Simulation summary

* Ba2Ho(BO3)2Cl (space group P21/m), start: r²SCAN, carriers: holes: G₀W₀@r2SCAN, with spin-orbit coupling where it matters, averaged at 300 K, over all directions (remark: without spin-orbit coupling) mean hole mass by G0W0 3.25 mₑ
* W3MoSe8 (space group P-6m2), start: r²SCAN, carriers: holes: G₀W₀@r2SCAN, with spin-orbit coupling where it matters, averaged at 300 K, over all directions mean hole mass by G0W0 0.90 mₑ
* Rb2MgZnF6 (space group P4/mmm), start: r²SCAN, carriers: holes: G₀W₀@r2SCAN, with spin-orbit coupling where it matters, averaged at 300 K, over all directions mean hole mass by G0W0 1.91 mₑ
* Zn2Si2SbAs3 (space group C2), start: r²SCAN, carriers: holes: G₀W₀@r2SCAN, with spin-orbit coupling where it matters, averaged at 300 K, over all directions mean hole mass by G0W0 0.35 mₑ